First-principles data

r²SCAN run on orthorhombic ScBi3O4Se2 [Amm2, no. 38] (remark: doubtful: it includes the strain energy of another functional's geometry) finished: energy of mixing ΔE_mix (reference states: Bi2O2Se and Sc2O2Se, both in space group I4/mmm) = 27.88 meV/atom
r²SCAN run on orthorhombic Sc3BiO4Se2 [Amm2, no. 38] (remark: doubtful: it includes the strain energy of another functional's geometry) finished: energy of mixing ΔE_mix (reference states: Bi2O2Se and Sc2O2Se, both in space group I4/mmm) = 34.07 meV/atom